{"compound": "monoclinic ZnPbHg6Se8", "space_group": "No. 6", "method": "r2SCAN", "remark": "doubtful: the gap is so narrow that the bands may be crossed or inverted", "calculated E_gap [eV]": 0.1}
{"compound": "trigonal Mg5HgS4Se2", "space_group": "No. 156", "system": "-1.5% biaxial strain in the (11-20) plane", "method": "HSE06", "calculated E_gap [eV]": 2.2}
{"compound": "monoclinic WCo4Rh4", "space_group": "No. 8", "system": "+2% biaxial strain in the (100) plane, other dimensions held", "method": "HSE06", "calculated E_gap [eV]": 0.0}
{"compound": "rhombohedral SnSb2Te4", "space_group": "No. 166", "system": "at 6 GPa", "method": "HSEsol", "calculated E_gap [eV]": 0.0}
{"compound": "triclinic C6H14N2Te10", "space_group": "No. 2", "method": "HSE06+D3(BJ)", "calculated E_gap [eV]": 1.3}
{"compound": "tetragonal SrPtGe3", "space_group": "No. 107", "system": "-3% biaxial strain in the (001) plane", "method": "PBEsol", "calculated E_gap [eV]": 0.0, "measured": "unstrained SrPtGe3 (BaNiSn3 type, I4mm): band gap 0 eV (a metal, no gap)"}
{"compound": "monoclinic Zr2Au4Mg3", "space_group": "No. 12", "system": "on the lattice of Zr2Au4Zn3", "method": "HSE06", "calculated E_gap [eV]": 0.0}
{"compound": "trigonal Nb4V2Mo3", "space_group": "No. 164", "system": "+1% biaxial strain in the (0001) plane", "method": "PBEsol", "calculated E_gap [eV]": 0.0}